{"formula": "Fr3SbTe3", "sg": "C2/c", "xc": "HSE06 hybrid DFT", "calculated VBM–CBM gap [eV]": 1.64}
{"formula": "In2Se2S", "sg": "R-3m", "xc": "HSE06 hybrid DFT", "calculated VBM–CBM gap [eV]": 0.93}
{"formula": "aluminum arsenite (AlAsO3)", "sg": "P6_322", "xc": "HSE06 hybrid DFT", "calculated VBM–CBM gap [eV]": 4.98}
{"formula": "Wadsley–Roth Nb9VO25", "xc": "HSE06 hybrid DFT", "calculated VBM–CBM gap [eV]": 3.51}